DFT results

r2SCAN gives Sn at the Σ17 (530)[001] symmetric tilt grain boundary in bcc Mo (substituting for Mo 2.6 Å from the boundary plane, one solute atom per 0.87 nm²) (remark: this method missed its lab check) a segregation energy from a substitutional site in bulk Mo (negative if bound) of 0.01 eV.